First-principles data

monoclinic HfO2 in P21/c, La on Hf's site next to Ta on Hf's site, charge +1, spin 1/2, about C1 symmetry, nucleus: Hf with 7 O at 2.03 to 2.28 Å, 3.89 Å from the atom with the most spin / PBEsol on HSE06 geometries / spin-up minus spin-down electron count in the atom's Voronoi cell: 0.005 electrons